Calculated properties

* wurtz-stannite Cu₂CdSiS₄, electron transport: HSE06 + SOC Seebeck coefficient at 900 K (doping 1e+18 per cm³) -460 μV/K, Seebeck coefficient at 900 K (doping 1e+19 per cm³) -266 μV/K, Seebeck coefficient at 900 K (doping 1e+20 per cm³) -108 μV/K
* monoclinic BiRuO₄ [C2/c]: DFT-r2SCAN mean on site force constant (Bi) 191 N/m, mean on site force constant (Ru) 464 N/m, mean on site force constant (O) 193 N/m
* Ba4TeSe3 [Pmmm]: r2SCAN+rVV10 percent change of axes for 1 percent of volume (a) 0.33, percent change of axes for 1 percent of volume (b) 0.34, percent change of axes for 1 percent of volume (c) 0.33
* orthorhombic KAuS [Cmcm], electron transport: r2SCAN + SOC Seebeck coefficient at 300 K (doping 1e+18 per cm³) -454 μV/K, Seebeck coefficient at 300 K (doping 1e+19 per cm³) -258 μV/K, Seebeck coefficient at 300 K (doping 1e+20 per cm³) -90 μV/K, Seebeck coefficient at 300 K (doping 1e+21 per cm³) -33 μV/K
* NdRuAsO [P4/nmm]: DFT-HSE06 undoped carriers of each sign (300 K) 1.4e+21 per cm³, undoped carriers of each sign (600 K) 1.4e+21 per cm³, undoped carriers of each sign (900 K) 1.5e+21 per cm³
* orthorhombic CsLiPuSe₃ [Cmcm]: r2SCAN+rVV10 volume 29.6 Å³ per atom
* monoclinic PbTi(PO₄)₂ [C2/c], p-type conduction: r2SCAN + SOC Seebeck coefficient at 300 K (doping 1e+18 per cm³) 693 μV/K, Seebeck coefficient at 300 K (doping 1e+19 per cm³) 495 μV/K, Seebeck coefficient at 300 K (doping 1e+20 per cm³) 301 μV/K, Seebeck coefficient at 300 K (doping 1e+21 per cm³) 128 μV/K
* orthorhombic MnFeO(BO₃) [Pnma]: r2SCAN+U and HSE06 strongest infrared line 1158 cm-1, strongest infrared line's intensity 1575 km/mol, total infrared intensity 6122 km/mol, highest polar longitudinal frequency 1401 cm-1
* tetragonal Cu₇Ag [P4/mmm]: DFT-r2SCAN resistivity at 300 K 2.2 μΩ cm
* LaCuMg2S4 [Cmcm]: r2SCAN + SOC undoped conductivity over relaxation time (900 K) 0.00059 ×10¹⁸ per Ω m s
* monoclinic Ge(TeO₃)₂ [P2₁/c], p-type conduction: r2SCAN + SOC Seebeck coefficient at 600 K (doping 1e+18 per cm³) 764 μV/K, Seebeck coefficient at 600 K (doping 1e+19 per cm³) 566 μV/K, Seebeck coefficient at 600 K (doping 1e+20 per cm³) 369 μV/K, Seebeck coefficient at 600 K (doping 1e+21 per cm³) 181 μV/K
* triclinic BaAu₂GeSe₃S [P1]: r2SCAN and r2SCAN+rVV10 largest Pockels coefficient 8.34 pm/V, largest n3r 153 pm/V, largest n3r over the permittivity along the field 10.5 pm/V